| compound | space group | method | total magnetic moment per atom [μ_B/atom] |
|---|---|---|---|
| monoclinic C₃FeMn₅ | Cm | r2SCAN | 1.65 |
| rhombohedral KNO₃ | R3m | PBE | 0.00 |